Simulation summary

When C15H19NO in P-1 is calculated with r2SCAN+rVV10 shifted to the HSE06 gap, the theoretical absorption onset relative to the band gap is 0.19 eV, the threshold energy for direct absorption of 10 per micrometer is 3.55 eV, the direct-transition absorption coefficient α(589 nm) is 0.00 per μm and the maximum theoretical PV efficiency for a 0.5-micrometer-thick absorber (direct absorption only) is 0.9 %. When RhAgS2 in R-3m is calculated with r2SCAN shifted to the HSE06 gap, the theoretical absorption onset relative to the band gap is 0.51 eV, the threshold energy for direct absorption of 10 per micrometer is 2.31 eV, the direct-transition absorption coefficient α(589 nm) is 0.00 per μm and the maximum theoretical PV efficiency for a 0.5-micrometer-thick absorber (direct absorption only) is 14.0 %. When AgCaF6 in C2/m is calculated with r2SCAN shifted to the HSE06 gap, the theoretical absorption onset relative to the band gap is 0.09 eV, the threshold energy for direct absorption of 10 per micrometer is 2.25 eV and the maximum theoretical PV efficiency for a 0.5-micrometer-thick absorber (direct absorption only) is 18.4 %. We ran r2SCAN+rVV10 shifted to the HSE06 gap on RbCsSb2Se4 in C2 and found that its theoretical absorption onset relative to the band gap is 0.10 eV, its threshold energy for direct absorption of 10 per micrometer is 2.71 eV, its direct-transition absorption coefficient α(589 nm) is 0.00 per μm and its maximum theoretical PV efficiency for a 0.5-micrometer-thick absorber (direct absorption only) is 16.2 %. When MnSb4Se7 in C2/m is calculated with r2SCAN+rVV10 shifted to the HSE06 gap, the theoretical absorption onset relative to the band gap is 0.22 eV, the threshold energy for direct absorption of 10 per micrometer is 1.28 eV, the direct-transition absorption coefficient α(589 nm) is 44 per μm and the maximum theoretical PV efficiency for a 0.5-micrometer-thick absorber (direct absorption only) is 21.6 %. When Ca4SbS2 in Cmcm is calculated with r2SCAN+rVV10 shifted to the HSE06 gap, the theoretical absorption onset relative to the band gap is 0.29 eV, the threshold energy for direct absorption of 10 per micrometer is 1.28 eV, the direct-transition absorption coefficient α(589 nm) is 10 per μm and the maximum theoretical PV efficiency for a 0.5-micrometer-thick absorber (direct absorption only) is 19.3 %. When KNaMoF6 in P-31c is calculated with r2SCAN+U shifted to the HSE06 gap, the theoretical absorption onset relative to the band gap is 3.24 eV, the threshold energy for direct absorption of 10 per micrometer is 5.85 eV, the direct-transition absorption coefficient α(589 nm) is 0.00 per μm and the maximum theoretical PV efficiency for a 0.5-micrometer-thick absorber (direct absorption only) is 0.5 %. When CsMg4BiSb2 in P4/mmm is calculated with r2SCAN+rVV10 shifted to the HSE06 gap, the theoretical absorption onset relative to the band gap is 0.91 eV, the threshold energy for direct absorption of 10 per micrometer is 2.59 eV, the direct-transition absorption coefficient α(589 nm) is 1.2 per μm and the maximum theoretical PV efficiency for a 0.5-micrometer-thick absorber (direct absorption only) is 12.4 %. When Sn2CrLa6S14 in P1 is calculated with r2SCAN shifted to the HSE06 gap, the theoretical absorption onset relative to the band gap is 0.19 eV, the threshold energy for direct absorption of 10 per micrometer is 4.12 eV, the direct-transition absorption coefficient α(589 nm) is 0.00 per μm and the maximum theoretical PV efficiency for a 0.5-micrometer-thick absorber (direct absorption only) is 14.6 %. When Ta3SeBr4Cl3 in P3m1 is calculated with r2SCAN+rVV10 shifted to the HSE06 gap, the theoretical absorption onset relative to the band gap is 0.00 eV, the threshold energy for direct absorption of 10 per micrometer is 1.81 eV, the direct-transition absorption coefficient α(589 nm) is 6.7 per μm and the maximum theoretical PV efficiency for a 0.5-micrometer-thick absorber (direct absorption only) is 25.8 %. When Ba2B4Se13 in P2_1/c is calculated with r2SCAN shifted to the HSE06 gap, the theoretical absorption onset relative to the band gap is 0.23 eV, the threshold energy for direct absorption of 10 per micrometer is 3.01 eV, the direct-transition absorption coefficient α(589 nm) is 0.00 per μm and the maximum theoretical PV efficiency for a 0.5-micrometer-thick absorber (direct absorption only) is 11.6 %. We ran r2SCAN shifted to the HSE06 gap on Cr3CsSe3 in P6_3/m and found that its theoretical absorption onset relative to the band gap is 0.01 eV, its threshold energy for direct absorption of 10 per micrometer is 1.82 eV, its direct-transition absorption coefficient α(589 nm) is 14 per μm and its maximum theoretical PV efficiency for a 0.5-micrometer-thick absorber (direct absorption only) is 28.8 %. We ran r2SCAN shifted to the HSE06 gap on Ca2Mg2PuN4 in C2/m and found that its theoretical absorption onset relative to the band gap is 0.17 eV, its threshold energy for direct absorption of 10 per micrometer is 2.09 eV, its direct-transition absorption coefficient α(589 nm) is 10 per μm and its maximum theoretical PV efficiency for a 0.5-micrometer-thick absorber (direct absorption only) is 26.1 %. When IrGaSe3 in Pnma is calculated with r2SCAN shifted to the HSE06 gap, the theoretical absorption onset relative to the band gap is 0.25 eV, the threshold energy for direct absorption of 10 per micrometer is 2.77 eV, the direct-transition absorption coefficient α(589 nm) is 0.00 per μm and the maximum theoretical PV efficiency for a 0.5-micrometer-thick absorber (direct absorption only) is 11.5 %. When Ca2LuWO6 in C2/m is calculated with r2SCAN+U shifted to the HSE06 gap, the theoretical absorption onset relative to the band gap is 1.42 eV, the threshold energy for direct absorption of 10 per micrometer is 2.97 eV, the direct-transition absorption coefficient α(589 nm) is 0.55 per μm and the maximum theoretical PV efficiency for a 0.5-micrometer-thick absorber (direct absorption only) is 8.0 %. We ran r2SCAN shifted to the HSE06 gap on HgZn3S4 in Pmn21 and found that its theoretical absorption onset relative to the band gap is 0.06 eV, its threshold energy for direct absorption of 10 per micrometer is 3.63 eV, its direct-transition absorption coefficient α(589 nm) is 0.00 per μm and its maximum theoretical PV efficiency for a 0.5-micrometer-thick absorber (direct absorption only) is 12.7 %.